formula & symmetry & case & functional & net spin on the atom (in its Voronoi cell) [electrons] \\
\hline
4H-SiC & P63mc & P on Si's site next to a vacancy of Si, 4H polytype, charge -2, spin 1/2, on the hexagonal site of Si and the quasi-cubic site of Si, about C1 symmetry, nucleus: Si with 4 C at 1.83 to 1.90 Å, 1.83 Å from the atom with the most spin & DD-PBE0 on HSE06 geometries & 0.007 \\
diamond cubic Si & Fd-3m & interstitial Fe, charge 0, spin 1, about Td symmetry, nucleus: Si with 4 Si at 2.35 to 2.36 Å, 4.72 Å from the atom with the most spin, mean of 4 alike & PBEsol on HSE06 geometries & -0.005 \\